{"compound": "amorphous Ga-Zn oxide (Ga:Zn = 1:5)", "system": "O atom (neighbours Zn at 1.90 Å (which has 4 O), Zn at 1.91 Å (3 O), Zn at 1.94 Å (4 O), Zn at 2.07 Å (4 O); 3.23 Å from the defect) at an O vacancy holding two H (charge 0; as two H on metals; the missing O was bonded to 1 Ga and 3 Zn; nearest metals Ga at 1.8 Å, Zn at 2.0 Å, Zn at 2.7 Å, Zn at 2.8 Å and Zn at 3.1 Å)", "method": "HSE06 ΔSCF on r2SCAN geometries", "remark": "not checked against measurements; a learned potential made the glass", "core-level O 1s binding-energy shift (relative to its element's mean in the defect-free film) [eV]": -0.03}
{"compound": "indium gallium zinc oxide", "space_group": "P2/m, monoclinic", "system": "pair made of Sn incorporated on the In sublattice and W incorporated on the In sublattice, with its cations ordered, on the In site with 6 O neighbours at a mean 2.19 Å and the In site with 6 O neighbours at a mean 2.19 Å, net spin 1 μB at charge +3 and 2 μB at charge +2, in a metastable form at charge +2", "method": "r2SCAN + one-dimensional multiphonon theory with HSE06 coupling", "remark": "the pair isn't bound at some charges; the repulsion is overstated; such values missed their lab check badly, and real capture can be far faster", "direct multiphonon capture cross-section at 300 K (hole capture at charge +2) [cm²]": 1.1e-24}